1T-platinum ditelluride, H_i^0 defect, 27 atoms per supercell
functional: r2SCAN+rVV10
electronic DOS in a window of about ±0.4 eV centered on the Fermi energy: 0.353 states/eV per atom

GaInO3 [R-3]
functional: DFT-PBEsol
lattice parameter a: 5.236 angstrom
unit-cell edge length c: 14.11 angstrom
mass per unit volume: 6.917 g/cc
⟨d_NN⟩: 1.987 angstrom
shortest interatomic distance: 1.957 angstrom

CrOCl, neutral O vacancy in a sheet, 24-atom cell
functional: DFT (LDA)
IP: 5.51 eV

NaAuPb [Fmmm]
functional: DFT-PBE
electronic DOS in a window of about ±0.4 eV centered on the Fermi energy: 0.345 states/eV per atom

(001)-oriented TiAl2 surface [I4_1/amd], 6.0 Å thick
functional: DFT (r2SCAN)
work function: 4.35 eV

(11-20)-oriented molybdenum phosphide surface [P-6m2], 4.8 Å thick
functional: DFT (r2SCAN)
electronic DOS in a window of about ±0.2 eV centered on the Fermi energy: 0.348 states/eV per atom

(010)-oriented ScCu3In2O6 surface [C2/m], 14.8 Å thick
functional: DFT-PBEsol
computed lowest direct bandgap: 0.691 eV

(110)-oriented manganese(II) telluride surface [Fm-3m], 9.9 Å thick
functional: DFT-PBEsol
remark: not the ground state
⟨d_NN⟩: 2.721 angstrom
z_max − z_min of the slab's atomic positions: 7.971 angstrom
shortest interatomic distance: 2.678 angstrom